DFT results

When the (101) surface of Y3CuZn2 (P4/mmm) (6.6 Å film) is calculated with DFT-r2SCAN, the γ_surf is 1.33 J m⁻².

We ran DFT-r2SCAN on the (11-20) facet of Ba-Rh-Ni compound Ba2RhNi2 (R-3m) (slab thickness = 8.5 Å) and found that its γ_surf is 0.80 J m⁻².

When BaPt2AsSb (P2_1/m) is calculated with DFT-PBEsol (remark: doubtful), the density of states within about 0.2 eV of the Fermi energy is 0.483 states/eV per atom.

When C15 NbCo2 (Fd-3m) is calculated with MS-B86bl, the density of states within about 0.4 eV of the Fermi energy is 1.423 states/eV per atom.

When the (010) facet of Mg-In-Sn compound MgIn3Sn2 (Cmmm) (slab thickness = 7.1 Å) is calculated with HISS (remark: doubtful), the density of states within about 0.2 eV of the Fermi energy is 0.472 states/eV per atom.

When GaBP2 (P3m1) is calculated with DFT-r2SCAN, the a-axis length is 3.509 Å and the unit cell dimension c is 11.84 Å.

When the (11-20) facet of Rb4PtAs2 (rubidium platinum arsenide) (R-3m) (slab thickness = 5.8 Å) is calculated with AM05 (remark: doubtful: it includes the strain energy of another functional's geometry), the γ_surf is 0.23 J m⁻².

When Ba3PbCu4Te8 (I4mm) is calculated with DFT-r2SCAN, the ΔH_f is -0.86 eV/atom.